Mg<sub>2</sub>SrN<sub>2</sub> (P-3m1, No. 164) was studied in evGW0, where its calculated bandgap equals 3.48 eV. Within GW (G0W0@r2SCAN), V<sub>2</sub>Ca<sub>2</sub>O<sub>7</sub> (P-1, No. 2) is found to have a calculated bandgap of 5.80 eV. CaScO<sub>4</sub>B (Pnma, No. 62) was studied in HSE06, where its calculated bandgap equals 6.19 eV. Within r2SCAN, Cu6GeWS8 (F-43m) is found to have a calculated bandgap of 0.83 eV.